DFT results

formula  space group  system  theory  remark  result
Os  P63/mmc  Mn migration by the vacancy mechanism, on Os's site, paired with a vacancy of Os  PBEsol on r²SCAN geometries  not checked against measurements  migration barrier (within the (001) plane) 2.87 eV; upper bound on the migration barrier (in all three dimensions) 2.94 eV; top of the highest hop in which the guest moves (above the lowest guest-vacancy pair) 1.83 eV; solute-vacancy binding energy (positive if they attract) -0.17 eV
SiH₃CH₃* → SiH₂CH₃* + H* on the Si-terminated tetragonal MoSi₂(112) surface with 4.0 N(CH₃)₂/nm² preadsorbed  -  1.24 nm² surface supercell  optB88-vdW//rev-vdW-DF2  the same calculation in rev-vdW-DF2 missed its lab check on clean surfaces' barriers; the barrier may be too high, as the path starts above the reactants' lowest state; the saddle has no imaginary mode on a rigid slab; the barrier may be too low, as DFT didn't follow the whole path; it binds differently on the clean surface  energy of the transition state less that on the clean surface, both relative to the gas 0.65 eV
aqueous cleavage of the Si-C bond of SiF3-CH=CH2 (a cluster model of a low-k film, as made or after a plasma) by acid hydrolysis with H3O⁺  -  1 M etchant, 3 more waters treated explicitly, associative channel  ωB97M-V/C-PCM//B3LYP-D4  this method missed its lab check; no saddle was found, so a constrained structure stands in for it; in ωB97M-V/SMD it lies below a neighboring minimum, so is no barrier from that side; probably too high, as the hydronium must stay beside the bond  Gibbs energy of the first transition state relative to the separated reactants (Si-O forms, 25 °C) 68.7 kJ/mol
rutile germanium oxide  P4₂/mnm  vanadium on the Ge site, charge -1, spin 1, about D2h symmetry, nucleus: O with 3 Ge at 1.87 to 1.92 Å, 3.94 Å from the atom with the most spin, mean of 8 alike  HSE06  -  isotropic ¹⁷O hyperfine coupling a -0.49 MHz; axial ¹⁷O hyperfine coupling b (A∥ = a + 2b) -0.18 MHz; quadrupole coupling eQVzz/h of ¹⁷O 7.97 MHz; field-gradient asymmetry η 0.05; net spin on the atom (in its Voronoi cell) 0.001 electrons
Si-N bond breaking by H2O (aqueous, Si3N4 cluster model Si(OH)₃-NHSi(OH)₃)  -  competing associative path, not the lowest found, 3 extra explicit waters, pure water  ωB97M-V/C-PCM//B3LYP-D4  this method missed its lab check; ωB97M-V's Si-N barriers are far below those from measured etch rates  Gibbs energy barrier at 25 °C (largest rise from the reactants or any minimum reached first) 79.7 kJ/mol
amorphous Ga-Zn oxide (Ga:Zn = 5:1)  -  Ga atom (bonded to 4 O; 3.85 Å from the defect) at an O vacancy (charge +2; the missing O was bonded to 2 Ga and 1 Zn; nearest metals Ga at 2.1 Å, Ga at 2.5 Å, Zn at 2.6 Å, Ga at 2.9 Å and Ga at 3.3 Å)  HSE06 on r²SCAN geometries  such values missed their lab check; a learned potential made the glass; includes a lasting rearrangement of the glass  quadrupole coupling C_Q of ⁷¹Ga 27.2 MHz
Lu-doped wurtzite GaN with Lu on 33.3% of cation sites  -  film orientation (0001), biaxial strain +2%, one Ga₃₂Lu₁₆N₄₈ SQS, switching path: uniform, via layered hexagonal  r²SCAN+rVV10  -  mean travel of the anions relative to the cations 1.054 Å; effective charge of an anion over its travel -3.11 e
Mo  Im-3m  Ti-P pair (Ti on Mo's site and P on Mo's site), 108-site supercell  r2SCAN  -  Ti-P distance (in the most stable configuration found) 3.03 Å
wurtzite AlN  P63mc  Ti on Al's site next to Y on Al's site, charge 0, spin 1/2, about Cs symmetry, nucleus: Ti with 4 N at 1.96 to 2.05 Å, part of the defect and with the most spin  DD-PBE0 on HSE06 geometries  transition-metal guests' couplings missed their lab check; much of the isotropic part may be the PAW potential's error; the orbital term is left out, and may be large  isotropic ⁴⁷Ti hyperfine coupling a 34.1 MHz
bare CoSi2(111), ending in a Si-Co-Si trilayer  -  C atom (bonded to 3 C and O) of intact adsorbed tBuOH, coverage 0.91 per nm²  r²SCAN ΔSCF on r²SCAN+rVV10 geometries  not checked against measurements  core-level C 1s binding-energy shift (relative to C bonded to O and 3 C in gaseous tBuOH, after adding the adsorbate-free surface's work function) 0.06 eV; initial-state part of the C 1s shift (relative to C bonded to O and 3 C in gaseous tBuOH, after adding the adsorbate-free surface's work function) 2.30 eV; final-state (screening) part of the C 1s shift (relative to C bonded to O and 3 C in gaseous tBuOH, after adding the adsorbate-free surface's work function) -2.24 eV
zinc-blende aluminum arsenide  F4̄3m  Be_Al–Be_Al pair, ground-state structure at each charge state q  HSE06  a charge isn't stable at this strain; not checked against measurements  transition level above the valence band top at +2% biaxial strain in the (001) plane in the most favourable orientation (0/-1) 0.347 eV
glassy Al₂O₃  -  one triplet O2 molecule, most stable location in one simulation box, center-to-nearest-atom distance in undisturbed glass: 2.31 Å, shortest contact: O···Al 2.39 Å  r²SCAN+rVV10  not checked against measurements; a learned potential made the glass; the search can miss sites where the gas takes an electron or reacts  solution energy (from the free gas, negative if bound) 0.43 eV; zero-point correction to the solution energy 0.05 eV
bare Rh(111)  -  band of the antisymmetric deformation of CH3 bonded to Al (mixed with the antisymmetric deformation of CH3 bonded to Al and Rh; 2 modes per cell) at the reacting site before the step Cl* + AlMe2* → AlMe2Cl (earlier: AlMe2Cl monomer dissociates at its bond to Cl), 1.0 nm² cell  rev-vdW-DF2  not checked against measurements  infrared intensity (per cell, field normal to the surface) 0.0 km/mol
a-In–Ga–Zn–O with cation ratio In:Ga:Zn = 5:1:6  -  Ga atom (bonded to 4 O; 3.39 Å from the defect) at interstitial H (charge +1; as a hydroxyl; nearest metals In at 2.6 Å, In at 2.7 Å, In at 2.7 Å, Zn at 2.9 Å and Ga at 2.9 Å)  LAK on r²SCAN geometries  such values missed their lab check; a learned potential made the glass; includes a lasting rearrangement of the glass  quadrupole coupling C_Q of ⁷¹Ga 10.5 MHz
trinickel silicide  Pm3̄m  Rh diffusing interstitially  PBEsol on r²SCAN geometries  not checked against measurements  migration barrier (within the (010) plane) 1.33 eV; migration barrier (in all three dimensions) 1.47 eV; solution energy at the highest saddle (against bulk Rh) 5.09 eV
uncovered amorphous HfO₂ surface  -  recoil ejection of O from the surface, one trajectory with 11.13 eV imparted along the outward normal to O lying 1.21 Å below the uppermost atom and held to the surface by 3 O-Hf bonds, 1.19 nm² surface cell at 0 K  r²SCAN molecular dynamics  a learned potential made the glass  gain in potential energy (at 4.74 fs) 1.44 eV; gain in potential energy (at 10.08 fs) 4.32 eV; gain in potential energy (at 15.48 fs) 6.58 eV; gain in potential energy (at 23.62 fs) 8.04 eV; gain in potential energy (at 34.92 fs) 8.65 eV; gain in potential energy (at 45.81 fs) 8.97 eV